First-principles data

Zr3NbC4 (space group R-3m), +2% biaxial strain in the (0001) plane by SevenNet-0 (machine-learned potential) -> energy relative to the unstrained cell 12.98 meV/atom, mean in-plane stress, positive in tension 8.081 GPa
HfGeSi<sub>2</sub>O<sub>8</sub> (space group #44), (001) plane strained biaxially by -1% by PET-MAD-S 1.6+D3(BJ) (machine-learned potential) -> energy relative to the unstrained cell 2.612 meV/atom, mean in-plane stress, positive in tension -4.566 GPa
SnGeC14 (space group P-4m2), -1% biaxial strain in the (001) plane by PBE -> energy relative to the unstrained cell 3.224 meV/atom, mean in-plane stress, positive in tension -6.809 GPa
Ti<sub>2</sub>NbTa<sub>2</sub>C<sub>5</sub> (space group #160), ε<sub>biax</sub> = -1.5% in the (0001) plane, all other strains zero by PET-MAD-S 1.6 (machine-learned potential) -> energy relative to the unstrained cell 8.980 meV/atom, mean in-plane stress, positive in tension -9.155 GPa
RbYCr<sub>2</sub>O<sub>6</sub> (space group #123), uniaxial [100] strain of -3.6%, laterally clamped by RPBE (remark: doubtful: it includes the strain energy of another functional's geometry) -> energy relative to the unstrained cell 25.78 meV/atom
Hf<sub>2</sub>ZrSnO<sub>8</sub> (space group #1), uniaxial strain ε = +0.8% along [001] by r2SCAN -> energy relative to the unstrained cell 0.485 meV/atom, uniaxial stress, positive in tension 1.874 GPa
Zn5Ga (space group P-6m2), -3% uniaxial strain along [1-100] by WC (remark: doubtful) -> energy relative to the unstrained cell 5.403 meV/atom
double perovskite Ba2FeMoO6 (space group Fm-3m), +1.5% uniaxial strain along [111] by PET-OMat-S (machine-learned potential) -> energy relative to the unstrained cell 1.627 meV/atom, uniaxial stress, positive in tension 2.510 GPa
Sb<sub>2</sub>SSeI<sub>2</sub> (space group #31), (001) plane strained biaxially by -3% by PET-MAD-S 1.6+D3(BJ) (machine-learned potential) -> energy relative to the unstrained cell 7.273 meV/atom, mean in-plane stress, positive in tension -1.268 GPa
SnMgO<sub>2</sub>, ultrathin sheet, uniaxial strain of -1.5% parallel to the shortest primitive vector by PBE+D3 -> energy relative to the unstrained cell 0.688 meV/atom, uniaxial stress, positive in tension -0.375 N/m
Sn<sub>4</sub>GeS<sub>3</sub>Te<sub>2</sub> (space group #160), (0001) plane strained biaxially by -0.5% by PBE -> energy relative to the unstrained cell 0.315 meV/atom, mean in-plane stress, positive in tension -0.353 GPa
HfWO<sub>5</sub> (space group #6), (001) plane strained biaxially by -2% by PBEsol -> energy relative to the unstrained cell 11.91 meV/atom, mean in-plane stress, positive in tension -6.722 GPa
In4S3Se3 (space group P2/m), +3% biaxial strain in the (001) plane by r2SCAN+D3(BJ) -> energy relative to the unstrained cell 17.61 meV/atom, mean in-plane stress, positive in tension 3.725 GPa
Pt (space group Fm-3m), -1.2% biaxial strain in the (111) plane by PBE (remark: doubtful: it includes the strain energy of another functional's geometry) -> energy relative to the unstrained cell 18.02 meV/atom
BaFCl (space group P4/nmm), +2.25% biaxial strain in the (001) plane, other dimensions held by PBEsol (remark: doubtful) -> energy relative to the unstrained cell 6.038 meV/atom
LiTiWO<sub>5</sub> (space group #38), uniaxial strain ε = +1.5% along [001] by PBEsol -> energy relative to the unstrained cell 0.792 meV/atom, uniaxial stress, positive in tension 1.849 GPa
kieserite-type MgH<sub>2</sub>SeO<sub>5</sub> (space group #15), uniaxial strain ε = +1.5% along [010] by PET-OMat-S (machine-learned potential) -> energy relative to the unstrained cell 0.482 meV/atom, uniaxial stress, positive in tension 0.887 GPa
HfSnO<sub>4</sub> (space group #65), uniaxial strain ε = +1.2% along [100] by optB88-vdW -> energy relative to the unstrained cell 1.756 meV/atom, uniaxial stress, positive in tension 3.682 GPa
W3S4Se2, sheet, +3% uniaxial strain along a shortest lattice vector by PET-OMAD-S (machine-learned potential) -> energy relative to the unstrained cell 10.54 meV/atom, uniaxial stress, positive in tension 3.723 N/m
CuHgSBr (space group #51), (100) plane strained biaxially by +2% by LDA -> energy relative to the unstrained cell 2.878 meV/atom, mean in-plane stress, positive in tension 1.019 GPa
TiSnS<sub>4</sub> (space group #164), ε<sub>biax</sub> = +2.4% in the (0001) plane, all other strains zero by PET-MAD-S 1.6+D3(BJ) (machine-learned potential) -> energy relative to the unstrained cell 12.94 meV/atom, mean in-plane stress, positive in tension 3.862 GPa
2H-WSe<sub>2</sub>, (0001) plane strained biaxially by -1.2% by vdW-DF-C09 -> energy relative to the unstrained cell 4.323 meV/atom, mean in-plane stress, positive in tension -2.954 GPa
Pu2C3-type La<sub>2</sub>C<sub>3</sub>, uniaxial strain ε = -0.5% along [111] by MACE-MPA-0 (machine-learned potential) -> energy relative to the unstrained cell 0.137 meV/atom, uniaxial stress, positive in tension -0.516 GPa
Be<sub>2</sub>Zn<sub>2</sub>STe<sub>3</sub> (space group #8), (001) plane strained biaxially by +3% by AM05 -> energy relative to the unstrained cell 12.13 meV/atom, mean in-plane stress, positive in tension 2.742 GPa
α-quartz SiO<sub>2</sub>, (0001) plane strained biaxially by +2% by PET-OMAD-S+D3(BJ) (machine-learned potential) -> energy relative to the unstrained cell 2.457 meV/atom, mean in-plane stress, positive in tension 1.573 GPa
HfTiNi<sub>2</sub>Sn<sub>2</sub> (space group #31), ε<sub>biax</sub> = +4.5% in the (100) plane, all other strains zero by PBE -> energy relative to the unstrained cell 60.56 meV/atom, mean in-plane stress, positive in tension 10.51 GPa
GeSi5N8 (space group Pm), -4.5% biaxial strain in the (001) plane, other dimensions held by PET-MAD-S 1.6 (machine-learned potential) -> energy relative to the unstrained cell 80.77 meV/atom, mean in-plane stress, positive in tension -29.31 GPa
Ta<sub>2</sub>Nb<sub>3</sub>C<sub>2</sub>N<sub>3</sub> (space group #38), (001) plane strained biaxially by -1% by PET-MAD-S 1.6 (machine-learned potential) -> energy relative to the unstrained cell 4.297 meV/atom, mean in-plane stress, positive in tension -6.459 GPa
rhombohedral double perovskite Ba<sub>2</sub>BiTaO<sub>6</sub>, ε<sub>biax</sub> = +2% in the (0001) plane, all other strains zero by PET-MAD-S 1.6 (machine-learned potential) -> energy relative to the unstrained cell 11.74 meV/atom, mean in-plane stress, positive in tension 5.705 GPa
Hf<sub>2</sub>Zr<sub>2</sub>Se<sub>4</sub>Te<sub>3</sub>S, ultrathin sheet, uniaxial strain of -2% parallel to the shortest primitive vector by PBEsol -> energy relative to the unstrained cell 3.242 meV/atom, uniaxial stress, positive in tension -1.270 N/m
ordered In<sub>0.75</sub>Ga<sub>0.25</sub>N (space group #156), (0001) plane strained biaxially by -1% by PBEsol -> energy relative to the unstrained cell 2.598 meV/atom, mean in-plane stress, positive in tension -2.745 GPa
Rb<sub>2</sub>NaBiCl<sub>6</sub> (space group #123), (001) plane strained biaxially by +2% by PET-OMAD-S+D3(BJ) (machine-learned potential) -> energy relative to the unstrained cell 5.250 meV/atom, mean in-plane stress, positive in tension 1.278 GPa